DFT results

1. tetragonal LaYSc2O6 in P4/mmm, no. 123: r2SCAN+rVV10 (remark: doubtful) reciprocal of the direction-averaged inverse hole effective mass 0.734 m0
2. monoclinic SnGeC2 in Cm, no. 8: optB88-vdW reciprocal of the direction-averaged inverse hole effective mass 0.372 m0
3. InScO3 in R32, +2.25% shear strain between [1-100] and [0001]: PBEsol (remark: doubtful) reciprocal of the direction-averaged inverse hole effective mass 1.380 m0
4. SiGe5N8 in Pm: r2SCAN (remark: doubtful) reciprocal of the direction-averaged inverse hole effective mass 6.478 m0
5. β-NaFeO2-type ZnGeN2, (010) in-plane biaxial strain of +2.4%: GLLB-SC reciprocal of the direction-averaged inverse hole effective mass 0.465 m0
6. orthorhombic MgZn2Te3 in Imm2, no. 44, (001) in-plane biaxial strain of +3%: PBEsol reciprocal of the direction-averaged inverse hole effective mass 0.239 m0, strain energy 8.254 meV/atom, ⟨σ_∥⟩ (tension positive) 1.442 GPa
7. rhombohedral AsCl3 in R-3, no. 148, at a pressure of 1 GPa: rSCAN reciprocal of the direction-averaged inverse hole effective mass 1.849 m0
8. rhombohedral B6N5P in R3, no. 146, (0001) in-plane biaxial strain of -2.4%: revPBE reciprocal of the direction-averaged inverse hole effective mass 0.757 m0
9. orthorhombic AlB5N6 in Amm2, no. 38, at a pressure of 6 GPa: rev-vdW-DF2 (remark: doubtful) reciprocal of the direction-averaged inverse hole effective mass 1.142 m0
10. PbSnI6, sheet: PBEsol reciprocal of the direction-averaged inverse hole effective mass 1.197 m0
11. monoclinic Ge4S2SeTe in Pm, no. 6, (001) in-plane biaxial strain of -1%: rSCAN reciprocal of the direction-averaged inverse hole effective mass 0.428 m0
12. monoclinic Ge4SSe2Te in Pm, no. 6, (001) in-plane biaxial strain of +2%: rev-vdW-DF2 reciprocal of the direction-averaged inverse hole effective mass 0.864 m0, strain energy 4.757 meV/atom, ⟨σ_∥⟩ (tension positive) 1.541 GPa
13. MoSeTe in P63mc: GLLB-SC reciprocal of the direction-averaged inverse hole effective mass 1.082 m0
14. trigonal MgZnTe2 in P3m1, no. 156, (0001) in-plane biaxial strain of +1.2%: PBEsol reciprocal of the direction-averaged inverse hole effective mass 0.297 m0, strain energy 1.697 meV/atom, ⟨σ_∥⟩ (tension positive) 0.940 GPa
15. orthorhombic Pb5SSe4 in Immm, no. 71, +1.2% [001] uniaxial strain: PBE reciprocal of the direction-averaged inverse hole effective mass 0.139 m0, strain energy 0.718 meV/atom, uniaxial tensile stress (negative in compression) 0.666 GPa
16. monoclinic Cd2Al3GaS8 in C2, no. 5: PBEsol (remark: doubtful) reciprocal of the direction-averaged inverse hole effective mass 0.664 m0
17. hexagonal La2O3, +2% [0001] uniaxial strain: PBE (remark: doubtful) reciprocal of the direction-averaged inverse hole effective mass 1.843 m0
18. tetragonal TaSbO5 in I4mm, no. 107, at a pressure of 4 GPa: r2SCAN (remark: doubtful) reciprocal of the direction-averaged inverse hole effective mass 1.440 m0
19. hexagonal Be2YN2Cl in P-6m2, no. 187, (0001) in-plane biaxial strain of -1.6%: PBE (remark: doubtful) reciprocal of the direction-averaged inverse hole effective mass 1.071 m0
20. rhombohedral MgBi2SnO6 in R3, no. 146: LDA (remark: doubtful) reciprocal of the direction-averaged inverse hole effective mass 2.224 m0
21. HfSnO4 in P21/m: r2SCAN+rVV10 reciprocal of the direction-averaged inverse hole effective mass 1.971 m0
22. Sn3Ge3N8 in P-6, +2% uniaxial strain along [1-100]: PBE (remark: doubtful) reciprocal of the direction-averaged inverse hole effective mass 2.544 m0
23. monoclinic InAl2GaPAs3 in Pm, no. 6: PBEsol (remark: doubtful) reciprocal of the direction-averaged inverse hole effective mass 0.171 m0
24. wurtzite ZnSe, (0001) in-plane biaxial strain of -3%: GLLB-SC reciprocal of the direction-averaged inverse hole effective mass 0.312 m0 [expt.: unstrained ZnSe (zincblende, F-43m): hole mass = 0.6 m_e]